According to transition-state theory on r2SCAN+rVV10 (no better than guessing on published processes), the initial uptake of bis(cyclopentadienyl)dihydridomolybdenum with no inhibitor on bare Mo(110) surface relative to amorphous SiO2 with 4.1 OH nm⁻² (precursor at 10 Pa) (remark: this method missed its lab check on sticking probabilities; first steps on ideal surfaces, not a film's selectivity; one patch of a glass that a learned potential made; the slab has a lower form; this approach missed its lab check on selectivity; uptake on Mo(110) may be too high; uptake on SiO2 may be too high) has a log10 of the Mo(110)/SiO2 uptake rate ratio at 350 °C of 6.5.

At the LAK on r2SCAN geometries level, an In atom (neighbours O at 2.15, 2.18, 2.18, 2.18 and 2.31 Å; H at 1.89 Å; nearest metal Ga at 3.02 Å; 1.89 Å from the defect) at interstitial H (charge -1; as H on metal; nearest metals In at 1.9 Å, In at 1.9 Å, Zn at 3.0 Å, Ga at 3.3 Å and In at 3.4 Å) in amorphous multicomponent oxide with In, Ga and Zn cations in a mole ratio of 2:2:1 (remark: such values missed their lab check, which had only other elements; a learned potential made the glass; usually not the lowest form at this charge) shows an indium-115 quadrupolar coupling C_Q of 97 MHz and a η_Q of 0.28.

At the PBE0-D3(BJ)/SMD//B3LYP-D4 level, HF-assisted hydrolysis of the Si–H bond of the silicon cluster model SiH(SiH3)2-H in aqueous solution (3 further explicit waters, etchant at 1 mol/L, associative path) (remark: this method missed its lab check; in ωB97M-V/SMD it lies below a neighboring minimum, so is no barrier from that side) shows a ΔG‡ of TS2 (Si–H scission with H transfer, 25 °C) measured from the separated reactants of 112.7 kJ mol⁻¹.

According to DFT (r2SCAN), Y-substituted polar orthorhombic ZrO2 with Y on 6.25% of cation sites and 1.56% of the O sites vacant to compensate it ((001) film at -3% biaxial strain, one quasi-random Zr30Y2O63 cell, single domain, axis 1 the long one and 3 along the polarization as counted from fluorite) (remark: not checked against measurements) has an e31 of -0.22 C/m², an e32 of -2.07 C/m², an e15 of 0.08 C/m² and an e24 of 0.90 C/m².

According to transition-state theory on optB88-vdW//r2SCAN+rVV10, benzotriazole adsorbed on non-crystalline Si3N4 with 4.3 surface NH2 and 4.3 surface NH per square nanometer (1.16 nm² cell, gas at 10 Pa) (remark: not checked against measurements; one patch of a glass that a learned potential made; the slab has a lower form) has a log10(θ) at adsorption-desorption equilibrium for the intact molecule, 250 °C, reactions ignored of -2.3.

According to HSE06-D3(BJ)//r2SCAN+rVV10, tricarbonyl(cycloheptatriene)molybdenum adsorbed on a full inhibitor layer of trimethoxy(propyl)silane (bound by Si(nPr)(OMe)3 + H* → SiC5H13O2* + CH4O; 2.8 per nm²), less one molecule per cell, on non-crystalline SiO2 with 4.1 surface OH groups per square nanometer (1.45 nm² cell) (remark: not checked against measurements; one patch of a glass that a learned potential made; the slab has a lower form) has an adsorption energy for molecular (undissociated) adsorption, negative if favorable of -1.00 eV.

At the PBEsol ΔSCF on r2SCAN+rVV10 geometries level, an O atom (in Cl3MoO; bonded to Mo, and to Ti of the surface) of reacted MoOCl4 (split into Cl3MoO (on O and Ti) and Cl (on Ti)) on bare TiO2 anatase (101) surface (coverage 0.86 per nm²) (remark: its lab check passed, but had no case like this; other products may be lower) shows a binding energy E_b of the oxygen 1s level with respect to the vacuum level of the surface without adsorbates (calibrated to one measured line) of 537.15 eV and an O 1s core-level shift with respect to the substrate line of 1.49 eV.

According to ωB97M-V//r2SCAN+rVV10, the reaction O-[C4H12NSi]* + Hf(MeCp)2Me2 → O-Hf(MeCp)2Me* + [C4H12NSi]Me (Hf(MeCp)2Me2 = dimethylbis(methylcyclopentadienyl)hafnium) at a full inhibitor layer of bis(dimethylamino)dimethylsilane (bound by SiMe2(NMe2)2 + H* → SiC4H12N* + C2H7N; 1.7 per nm²), less one molecule per cell, on non-crystalline HfO2 with 6.7 surface OH groups per square nanometer (1.19 nm² cell) (remark: not checked against measurements; one patch of a glass that a learned potential made; other bonds change too) has a reaction energy from the separated reactants to the adsorbed products of -1.64 eV and a ΔE, separated reactants → separated products of -0.21 eV.

According to HSE06 on r2SCAN geometries, an O atom (bonded to 3 Ga at 1.85 to 2.01 Å) (the higher in coupling of 2 such) in amorphous Ga2O3 (defect-free, quenched sample 4) (remark: such values missed their lab check; a learned potential made the glass) has a C_Q(¹⁷O) of 4.48 MHz.

At the HSE06 (partly with r2SCAN force constants) + T-matrix and Boltzmann transport level, silicon substituting for gallium in wurtzite GaN (charge +1, no free-carrier scattering, averaged over directions) (remark: the same calculation in r2SCAN missed its lab check on dopants that give free carriers; the defect's scattering is probably a little low) shows a number density of defects degrading the 300 K lattice thermal conductivity by 10% of 1.6e+19 cm⁻³ and a number density of defects degrading the 300 K lattice thermal conductivity by 50% of 3.6e+20 cm⁻³.

At the transition-state theory on HSE06-D3(BJ)//r2SCAN+rVV10 level, (cyclopentadienyl)trimethoxohafnium adsorbed on AlN(0001), with NH2 on three in four of the top Al atoms and NH3 on the rest (1.00 nm² cell, gas at 10 Pa) (remark: not checked against measurements; the polar slab has an unscreened field) shows a log10(θ) at adsorption-desorption equilibrium for the intact molecule, 250 °C, reactions ignored of -9.7.

At the harmonic transition-state theory on optB88-vdW//rev-vdW-DF2 level, the surface reaction HCOOH_ads → CHOH_ads + O_ads on Mo(110) with 6.2 × 10¹⁴ cm⁻² of preadsorbed O (1.12 nm² cell) (remark: the same calculation in rev-vdW-DF2 missed its lab check on clean surfaces' barriers; the barrier may be too high, as the path starts above the reactants' lowest state) shows a base-10 logarithm of the per-site reverse rate constant in s⁻¹ at 300 °C and unit coverages of 0.4.

At the LAK on r2SCAN geometries level, an O atom (bonded to 1 In, 1 Ga and 1 Zn; 2.67 Å from the defect) at interstitial H (charge +1; as a hydroxyl; nearest metals Zn at 2.2 Å, Ga at 2.4 Å, In at 2.5 Å, In at 2.8 Å and In at 2.9 Å) in amorphous multicomponent oxide with In, Ga and Zn cations in a mole ratio of 5:1:3 (remark: such values missed their lab check; a learned potential made the glass) shows a C_Q(¹⁷O) of 4.74 MHz.

According to r2SCAN on r2SCAN+rVV10 geometries, an F atom (bonded to B, and to Al of the surface) of intact adsorbed BF3 on bare RuAl(110) (coverage 1.00 per nm²) has a F Bader charge (ground state) of -0.91 e, a Bader charge of F with the core hole (hole charge included) of -0.12 e and a change in adsorbate Bader electron population from the ground state to the core-hole state (overestimates electron transfer) of 0.52.

At the LAK on r2SCAN geometries level, a Ga atom (bonded to 4 O; 3.68 Å from the defect) at interstitial H (charge -1; as H on metal; nearest metals Ga at 1.6 Å, Ga at 2.4 Å, Zn at 2.4 Å, Ga at 2.8 Å and Zn at 2.9 Å) in amorphous In-Ga-Zn oxide (In:Ga:Zn = 1:3:2) (remark: such values missed their lab check; a learned potential made the glass; usually not the lowest form at this charge; includes a lasting rearrangement of the glass) shows a ⁷¹Ga quadrupole coupling C_Q (eQV_zz/h) of -16.7 MHz.

At the r2SCAN+rVV10 with spin–orbit coupling level, a double selenium vacancy on neighbouring sites of one atomic plane in unsupported monolayer InSe (remark: such values missed their lab check) shows a transition level ε(0/−) measured from the VBM of 1.49 eV, a transition level ε(0/−) measured down from the CBM of 0.56 eV, a (0/-1) charge transition level relative to the vacuum level of -4.75 eV, a transition level ε(−/2−) measured from the VBM of 2.35 eV, a transition level ε(−/2−) measured down from the CBM of -0.30 eV and a (-1/-2) charge transition level relative to the vacuum level of -3.89 eV.